Calculated properties

1. reaction Ir(C2H4)2(Cp)* → Ir(cyclo[CCHCHCHCH])(C2H4)2* + H* on Ir(111) precovered with 1.2 (Cp) per nm², 1.61 nm² surface supercell: harmonic transition-state theory on RPBE//rev-vdW-DF2 (remark: may be too fast, as any rise to the separated fragments isn't counted; the reactant is unbound in this method, so this means little) log10 of the forward rate constant in s⁻¹ at 200 °C 7.5, log10 of the forward rate constant in s⁻¹ at 300 °C 8.3, log10 of the forward rate constant in s⁻¹ at 400 °C 8.9
2. the reaction Rh(acac)(cod)* → Rh(CH3C(O)CHC(CH2)O)(cod)* + H* on Rh(111) precovered with 5.1 O per nm², 1.57 nm² cell, acac: acetylacetonate, cod: 1,5-cyclooctadiene: harmonic transition-state theory on r2SCAN+rVV10//rev-vdW-DF2 (remark: the same calculation in rev-vdW-DF2 missed its lab check on clean surfaces' barriers; the slab's lower magnetic state isn't used; may be too fast, as any rise to the separated fragments isn't counted) log10 of the forward rate constant in s⁻¹ at 200 °C 7.6, log10 of the forward rate constant in s⁻¹ at 300 °C 8.5, log10 of the forward rate constant in s⁻¹ at 400 °C 9.2
3. reaction Ru(C2H5)Cp(CO)2* + O* → Ru(C2H5)(CO)2* + cyclo[CH(O)CHCHCHCH]* on Ru(10-15) precovered with 5.9 O per nm², 1.69 nm² surface supercell: harmonic transition-state theory on rev-vdW-DF2 (remark: this method missed its lab check on clean surfaces' barriers; the layer rearranges into a higher form than its reference, and a lower one may exist; the barrier may be far too high, as the path may not begin at the reactant's lowest pose; the search may have missed a lower arrangement of the layer; a lower path, on which other bonds change too, may exist; the barrier may be too low, as DFT didn't follow the whole path; a lower path may have been missed; DFT didn't follow the whole path; may be too fast, as any rise to the separated fragments isn't counted) log₁₀(k1/s⁻¹), forward step, per site with θ = 1 for each adsorbed reactant, T = 200 °C -12.1, log₁₀(k1/s⁻¹), forward step, per site with θ = 1 for each adsorbed reactant, T = 300 °C -7.7, log₁₀(k1/s⁻¹), forward step, per site with θ = 1 for each adsorbed reactant, T = 400 °C -4.6
4. NH3(ads) → NH2(ads) + H(ads) on Mo(321) at a F precoverage of 10.8 nm⁻², 1.11 nm² surface supercell: harmonic transition-state theory on RPBE//rev-vdW-DF2 log10 of the forward rate constant in s⁻¹ at 200 °C 0.6, log10 of the forward rate constant in s⁻¹ at 300 °C 2.6, log10 of the forward rate constant in s⁻¹ at 400 °C 4.0, 300 °C reverse rate constant per site at unit coverages, log10(k/s⁻¹) 3.2